Compound; Case; Functional; Remark; Result
amorphous indium gallium oxide with an atomic In:Ga ratio of 1:1; O atom (neighbours Ga at 2.09 Å (which has 5 O), In at 2.13 Å (5 O), In at 2.25 Å (5 O), In at 2.51 Å (6 O)), pristine, quenched model 8, 1 eV broadening, energies calibrated against the measured ZnO peak; LAK with a full core hole on r2SCAN geometries; "not checked against measurements; a learned potential made the glass"; "O K-edge absorption cross section at the 1st of 2 peaks 0.99 Mb; O K-edge XAS intensity at the top of peak 2 of 2 (as a cross section) 0.61 Mb"
a single Cl adatom on W(211); -; PBEsol; -; "nearest-neighbor W distance at the lowest-energy site 2.44 Å; height h at the preferred adsorption site, above the top atom of the clean surface 2.07 Å; net Bader charge at the lowest-energy adsorption site -0.58 e; absolute value of the Hirshfeld-projected spin moment on the adatom, most stable site 0.00 Bohr magnetons"